* gallium zinc oxide (amorphous, 1 Ga per 1 Zn), O atom (bonded to 2 Ga and 2 Zn; 2.64 Å from the defect) at an O vacancy holding one H (charge -1; as H on metal; the missing O was bonded to 2 Ga and 1 Zn; nearest metals Ga at 1.8 Å, Ga at 1.8 Å, Zn at 2.4 Å, Zn at 3.0 Å and Zn at 3.3 Å): r2SCAN (remark: such values missed their lab check; a learned potential made the glass; metals trap two of the electrons) nuclear quadrupole coupling constant C_Q of ¹⁷O 4.02 MHz, ηQ 0.50
* indium gallium oxide (amorphous, 3 In per 1 Ga), O atom (bonded to 2 In and 1 Ga; 2.44 Å from the defect) (the higher in coupling of 2 such) at interstitial H (charge -1; as H on metal; nearest metals In at 2.0 Å, In at 2.1 Å, In at 2.1 Å, In at 2.4 Å and In at 4.0 Å): LAK on r2SCAN geometries (remark: such values missed their lab check; a learned potential made the glass; usually not the lowest form at this charge) nuclear quadrupole coupling constant C_Q of ¹⁷O 4.49 MHz